Simulation summary

We ran DFT (r2SCAN) on the Frank partial of interstitial type in Ge in Fd-3m (Burgers vector 1/3⟨111⟩, line along ⟨110⟩, fault plane (111), core structure: 5/7 ring, with every atom fourfold, dipole array with cores 20 Å apart) (remark: not checked against measurements) and found that its prelogarithmic elastic factor is 0.376 eV/Å and its excess volume per unit length is 1.8 Å³/Å.

We ran DFT (r2SCAN) on the Frank partial of vacancy type in AlSb in F-43m (Burgers vector 1/3⟨111⟩, line along ⟨110⟩, fault plane (111), lowest core structure found, dipole array with cores 18 Å apart) (remark: not checked against measurements) and found that its prelogarithmic elastic factor is 0.286 eV/Å and its excess volume per unit length (mean of the Al and Sb cores) is 2.7 Å³/Å.

We ran DFT (r2SCAN) on the Frank partial of interstitial type in cubic BP in F-43m (Burgers vector 1/3⟨111⟩, line along ⟨110⟩, fault plane (111), core structure: 5/7 ring, with every atom fourfold, dipole array with cores 16 Å apart) (remark: not checked against measurements) and found that its prelogarithmic elastic factor is 0.687 eV/Å and its excess volume per unit length (mean of the B and P cores) is 2.0 Å³/Å.

When the 90° Shockley partial in cubic BAs in F-43m (Burgers vector 1/6⟨112⟩, line along ⟨110⟩, glide plane (111), core structure: glide set, with the single-period reconstruction, dipole array with cores 16 Å apart) is calculated with DFT (r2SCAN) (remark: not checked against measurements), the prelogarithmic elastic factor is 0.298 eV/Å and the excess volume per unit length (mean of the As and B cores) is 0.8 Å³/Å.